| Crystal | Space group | Theory | Volume [Å³/atom] |
|---|---|---|---|
| Ca3P2 | P-3m1 | r2SCAN | 27 |